compound & case & method & remark & result \\
\hline
As + Hg system (two neutral atoms in free space) & lowest electronic state found, relative to the separated-atom limit & scalar-relativistic r2SCAN & not checked against measurements & E_int at R = 0.8 Å 572.0 eV; E_int at R = 0.9 Å 353.8 eV; E_int at R = 1 Å 221.1 eV; E_int at R = 1.1 Å 138.4 eV; E_int at R = 1.2 Å 87.49 eV; E_int at R = 1.3 Å 55.85 eV \\
Co + Kr system (two neutral atoms in free space) & lowest electronic state found, relative to the separated-atom limit & scalar-relativistic LDA & not checked against measurements & E_int at R = 2 Å 0.341 eV; E_int at R = 2.2 Å 0.079 eV; E_int at R = 2.4 Å -0.148 eV; E_int at R = 2.6 Å -0.199 eV; E_int at R = 2.8 Å -0.190 eV \\
an isolated pair of neutral He and Nb atoms & lowest electronic state found, relative to the separate atoms & scalar-relativistic MP2 & not checked against measurements & E_int at R = 1.3 Å 4.953 eV; E_int at R = 1.4 Å 2.985 eV; E_int at R = 1.5 Å 1.761 eV; E_int at R = 1.6 Å 1.022 eV; E_int at R = 1.8 Å 0.349 eV; E_int at R = 2 Å 0.154 eV \\
Os + Bi system (two neutral atoms in free space) & lowest electronic state found, relative to the separated-atom limit & scalar-relativistic CCSD(T) & not checked against measurements & E_int at R = 0.45 Å 8217.4 eV; E_int at R = 1 Å 380.0 eV; E_int at R = 1.1 Å 244.9 eV \\
B + Kr system (two neutral atoms in free space) & lowest electronic state found, relative to the separated-atom limit & scalar-relativistic PBE0 & not checked against measurements & E_int at R = 0.125 Å 8571.2 eV; E_int at R = 0.15 Å 6184.8 eV; E_int at R = 0.2 Å 3551.3 eV; E_int at R = 0.25 Å 2267.4 eV; E_int at R = 0.3 Å 1561.1 eV; E_int at R = 0.35 Å 1104.5 eV \\
Y + Lu system (two neutral atoms in free space) & lowest electronic state found, relative to the separated-atom limit & scalar-relativistic PBE0 & not checked against measurements & E_int at R = 0.8 Å 565.1 eV; E_int at R = 0.9 Å 348.0 eV; E_int at R = 1 Å 217.8 eV; E_int at R = 1.1 Å 138.7 eV; E_int at R = 1.2 Å 90.24 eV; E_int at R = 1.3 Å 58.97 eV \\
an isolated pair of neutral He and F atoms & lowest electronic state found, relative to the separate atoms & scalar-relativistic Hartree-Fock & not checked against measurements & E_int at R = 0.05 Å 3831.4 eV; E_int at R = 0.07 Å 2470.4 eV; E_int at R = 0.1 Å 1503.1 eV; E_int at R = 0.125 Å 1074.9 eV; E_int at R = 0.15 Å 799.9 eV; E_int at R = 0.2 Å 474.0 eV \\
Nb + Au system (two neutral atoms in free space) & lowest electronic state found, relative to the separated-atom limit & scalar-relativistic r2SCAN & not checked against measurements & E_int at R = 0.8 Å 693.8 eV; E_int at R = 0.9 Å 416.7 eV; E_int at R = 1 Å 255.0 eV; E_int at R = 1.1 Å 158.8 eV; E_int at R = 1.2 Å 100.1 eV; E_int at R = 1.3 Å 63.52 eV \\
isolated neutral Zn–Zn diatomic system & lowest electronic state found, relative to the separated-atom limit & scalar-relativistic r2SCAN & not checked against measurements & E_int at R = 0.25 Å 9305.8 eV; E_int at R = 0.3 Å 6078.7 eV; E_int at R = 0.35 Å 4108.5 eV; E_int at R = 0.4 Å 2764.1 eV; E_int at R = 0.45 Å 1921.1 eV; E_int at R = 0.5 Å 1381.6 eV \\
V + Pb system (two neutral atoms in free space) & lowest electronic state found, relative to the separated-atom limit & scalar-relativistic ωB97M-V & not checked against measurements; lacks spin-orbit coupling, which matters here & E_int at R = 1.6 Å 16.73 eV; E_int at R = 1.8 Å 6.880 eV; E_int at R = 2 Å 2.212 eV; E_int at R = 2.2 Å 0.064 eV; E_int at R = 2.4 Å -0.969 eV \\
an isolated pair of neutral Mg and Cr atoms & lowest electronic state found, relative to the separate atoms & scalar-relativistic Hartree-Fock & not checked against measurements & E_int at R = 0.45 Å 833.9 eV; E_int at R = 0.5 Å 610.7 eV; E_int at R = 0.6 Å 356.2 eV; E_int at R = 0.7 Å 228.9 eV; E_int at R = 0.8 Å 154.5 eV; E_int at R = 0.9 Å 102.3 eV \\
Mg + Re system (two neutral atoms in free space) & lowest electronic state found, relative to the separated-atom limit & scalar-relativistic LDA & not checked against measurements; lacks spin-orbit coupling, which matters here & E_int at R = 0.9 Å 164.1 eV; E_int at R = 1 Å 105.8 eV; E_int at R = 1.1 Å 68.68 eV; E_int at R = 1.2 Å 44.36 eV; E_int at R = 1.3 Å 29.17 eV; E_int at R = 1.4 Å 19.71 eV \\
Ge + Cs system (two neutral atoms in free space) & lowest electronic state found, relative to the separated-atom limit & scalar-relativistic Hartree-Fock & not checked against measurements & E_int at R = 0.3 Å 10338.9 eV; E_int at R = 0.35 Å 7015.7 eV; E_int at R = 0.4 Å 4901.4 eV; E_int at R = 0.45 Å 3447.5 eV; E_int at R = 0.5 Å 2501.8 eV; E_int at R = 0.6 Å 1419.8 eV \\
an isolated pair of neutral Br and I atoms & lowest electronic state found, relative to the separate atoms & scalar-relativistic MP2 & not checked against measurements & E_int at R = 0.35 Å 7427.5 eV; E_int at R = 0.8 Å 565.0 eV; E_int at R = 0.9 Å 351.7 eV; E_int at R = 1 Å 227.5 eV; E_int at R = 1.1 Å 151.7 eV; E_int at R = 1.2 Å 102.5 eV \\
Mo + Tl system (two neutral atoms in free space) & lowest electronic state found, relative to the separated-atom limit & scalar-relativistic r2SCAN & not checked against measurements; lacks spin-orbit coupling, which matters here & E_int at R = 1.1 Å 183.6 eV; E_int at R = 1.2 Å 121.7 eV; E_int at R = 1.3 Å 82.23 eV; E_int at R = 1.4 Å 56.01 eV; E_int at R = 1.5 Å 37.70 eV; E_int at R = 1.6 Å 25.21 eV \\
Mo + Cs system (two neutral atoms in free space) & lowest electronic state found, relative to the separated-atom limit & scalar-relativistic Hartree-Fock & not checked against measurements & E_int at R = 2.4 Å 2.986 eV; E_int at R = 2.6 Å 1.887 eV; E_int at R = 2.8 Å 1.210 eV; E_int at R = 3 Å 0.766 eV \\
N + Mn system (two neutral atoms in free space) & lowest electronic state found, relative to the separated-atom limit & scalar-relativistic r2SCAN & not checked against measurements & E_int at R = 0.125 Å 8680.6 eV; E_int at R = 0.15 Å 6326.9 eV; E_int at R = 0.2 Å 3627.3 eV; E_int at R = 0.25 Å 2238.3 eV; E_int at R = 0.3 Å 1471.7 eV; E_int at R = 0.35 Å 1020.5 eV \\
an isolated pair of neutral W and Tl atoms & lowest electronic state found, relative to the separate atoms & scalar-relativistic r2SCAN & not checked against measurements; lacks spin-orbit coupling, which matters here & E_int at R = 1.2 Å 140.9 eV; E_int at R = 1.3 Å 93.38 eV; E_int at R = 1.4 Å 62.41 eV; E_int at R = 1.5 Å 41.40 eV; E_int at R = 1.6 Å 27.37 eV; E_int at R = 1.8 Å 11.70 eV \\
Te + Os system (two neutral atoms in free space) & lowest electronic state found, relative to the separated-atom limit & scalar-relativistic MP2 & not checked against measurements; lacks spin-orbit coupling, which matters here & E_int at R = 2 Å -0.696 eV; E_int at R = 2.2 Å -2.789 eV \\
C + Cr system (two neutral atoms in free space) & lowest electronic state found, relative to the separated-atom limit & scalar-relativistic CCSD(T) & not checked against measurements & E_int at R = 0.8 Å 55.12 eV; E_int at R = 0.9 Å 29.65 eV; E_int at R = 1 Å 15.24 eV; E_int at R = 1.1 Å 7.072 eV; E_int at R = 1.2 Å 2.309 eV; E_int at R = 1.3 Å -0.444 eV \\
Cu + La system (two neutral atoms in free space) & lowest electronic state found, relative to the separated-atom limit & scalar-relativistic PBE0 & not checked against measurements & E_int at R = 1.3 Å 37.71 eV; E_int at R = 1.4 Å 23.77 eV; E_int at R = 1.5 Å 14.77 eV; E_int at R = 1.6 Å 8.945 eV; E_int at R = 1.8 Å 2.762 eV; E_int at R = 2 Å 0.163 eV \\
C + Ar system (two neutral atoms in free space) & lowest electronic state found, relative to the separated-atom limit & scalar-relativistic Hartree-Fock & not checked against measurements & E_int at R = 1.4 Å 5.547 eV; E_int at R = 1.5 Å 4.053 eV; E_int at R = 1.6 Å 3.042 eV; E_int at R = 1.8 Å 1.770 eV; E_int at R = 2 Å 1.022 eV; E_int at R = 2.2 Å 0.574 eV \\
Cd + Te system (two neutral atoms in free space) & lowest electronic state found, relative to the separated-atom limit & scalar-relativistic LDA & not checked against measurements & E_int at R = 0.35 Å 9230.8 eV; E_int at R = 0.4 Å 6416.5 eV; E_int at R = 0.45 Å 4658.8 eV; E_int at R = 0.5 Å 3462.5 eV; E_int at R = 0.6 Å 1963.1 eV; E_int at R = 0.7 Å 1138.3 eV \\
Be + Hf system (two neutral atoms in free space) & lowest electronic state found, relative to the separated-atom limit & scalar-relativistic ωB97M-V & not checked against measurements; lacks spin-orbit coupling, which matters here & E_int at R = 0.7 Å 156.5 eV; E_int at R = 0.8 Å 96.10 eV; E_int at R = 0.9 Å 59.39 eV; E_int at R = 1 Å 36.94 eV; E_int at R = 1.1 Å 23.31 eV; E_int at R = 1.2 Å 15.10 eV \\